Simulation summary

Task: estimate the v2-sregTM result for Pd2Al (Pnma).
Answer: theoretical energy band gap 0.00 eV

Q: What does HSE12s+SOC give for the (100) surface of HfPdGa2 (Pnma) (film 6.5 angstroms in thickness)?
A: The theoretical energy band gap is 0.00 eV.

Q: What does DFT (PBEsol) give for the (11-20) surface of Y2PtTe (R3m) (6.2 Å film) (remark: doubtful: the gap is so narrow that the bands may be crossed or inverted)?
A: The theoretical energy band gap is 0.02 eV.

Q: What does hybrid DFT (HSE06) give for the (10-10) surface of Sc4Au3Sn (R-3m) (film 4.2 angstroms in thickness)?
A: The theoretical energy band gap is 0.00 eV.

Task: estimate the HSE12 result for the (010) surface of Hg2Zn2STe3 (Cm) (film 8.7 angstroms in thickness).
Answer: theoretical energy band gap 2.19 eV

Q: What does HSE06+D3 give for a nanosheet of InSnSe3 (P-31m) (layer number N = 1)?
A: The theoretical energy band gap is 1.63 eV.

Task: estimate the GLLB-SC result for Zr3Pd3GeSi2 (Imm2).
Answer: theoretical energy band gap 0.82 eV

Task: estimate the hybrid DFT (HSE06) result for the (11-20) surface of TaNb3C2N2 (P-6m2) (film 6.0 angstroms in thickness).
Answer: theoretical energy band gap 0.00 eV

Q: What does DFT (PBEsol) give for the (010) surface of Pt7Cu5 (C2/m) (film 4.0 angstroms in thickness)?
A: The theoretical energy band gap is 0.00 eV.

Q: What does WC give for the (110) surface of Cs2LuAgF6 (Fm-3m) (film 12.9 angstroms in thickness)?
A: The theoretical energy band gap is 2.71 eV.

Task: estimate the hybrid DFT (HSE06) result for the (110) surface of Ni2Ge3O8 (C2/m) (14.6 Å film).
Answer: theoretical energy band gap 3.62 eV

Task: estimate the DFT (PBEsol) result for the (001) surface of Fe2Co3Ni4 (C2/m) (film 10.5 angstroms in thickness).
Answer: theoretical energy band gap 0.00 eV

Task: estimate the r2SCAN+SOC result for the (001) surface of ScHfAg (Pnma) (film 18.1 angstroms in thickness).
Answer: theoretical energy band gap 0.00 eV

Q: What does DFT (PBEsol) give for EuAu2Ge2 (Fmmm)?
A: The theoretical energy band gap is 0.00 eV.

Task: estimate the DFT (PBEsol) result for the (010) surface of SrCuMnSe3 (P2_1/m) (film 7.8 angstroms in thickness).
Answer: theoretical energy band gap 0.00 eV

Task: estimate the HSE12 result for GaAl4P2As3 (Imm2).
Answer: theoretical energy band gap 2.32 eV

Task: estimate the HSE12s result for LaRh2Si2N (I4/mmm).
Answer: theoretical energy band gap 0.00 eV

Task: estimate the hybrid DFT (HSE06) result for a thin film exposing the (100) face of ScHf2Zn9 (approximately 8 Å thick, indexed in the ordered unit cell, with Hg on the outermost Zn sites).
Answer: theoretical energy band gap 0.00 eV

Q: What does DFT (r2SCAN) give for BaFeRhAs2 (I-4m2)?
A: The theoretical energy band gap is 0.00 eV.

Task: estimate the DFT (LDA) result for Pt2NiPdAu2Ga2 (P4mm).
Answer: theoretical energy band gap 0.00 eV

Q: What does hybrid DFT (HSE06) give for the (001) surface of La2AsSe (I4_1/amd) (film 12.1 angstroms in thickness)?
A: The theoretical energy band gap is 0.00 eV.

Task: estimate the DFT (PBEsol) result for the (110) surface of TiPt2Al (P4/mmm) (film 6.0 angstroms in thickness).
Answer: theoretical energy band gap 0.00 eV

Q: What does DFT (PBEsol) give for the (110) surface of ZrNiCuAl (F-43m) (8.6 Å film)?
A: The theoretical energy band gap is 0.00 eV.

Task: estimate the HSE03 result for SrRhZn (P4/nmm).
Answer: theoretical energy band gap 0.00 eV

Task: estimate the N12-SX result for the (11-20) surface of RbNbCl6 (R-3) (film 9.4 angstroms in thickness).
Answer: theoretical energy band gap 3.66 eV

Task: estimate the r2SCAN+D3(BJ) result for a nanosheet of ZrTiSe2Te2 (P2/m) (3L).
Answer: theoretical energy band gap 0.00 eV

Task: estimate the hybrid DFT (HSE06) result for the (100) surface of LaZnAs2 (P4/nmm) (film 6.1 angstroms in thickness).
Answer: theoretical energy band gap 0.00 eV

Task: estimate the hybrid DFT (HSE06) result for ordered Hf0.5Zr0.5N (Pmmn).
Answer: theoretical energy band gap 0.00 eV

Task: estimate the hybrid DFT (HSE06) result for Mg6BiSbN (F-43m).
Answer: theoretical energy band gap 0.00 eV

Task: estimate the DFT (PBEsol) result for VIn3Ga (R-3m).
Answer: theoretical energy band gap 0.00 eV

Q: What does DFT (PBEsol) give for Cu2Ag4ZnO8 (I4/mmm)?
A: The theoretical energy band gap is 0.00 eV.

Task: estimate the r2SCAN+rVV10 result for the (100) surface of Fr2Na3Br5 (C2/m) (film 13.2 angstroms in thickness).
Answer: theoretical energy band gap 4.24 eV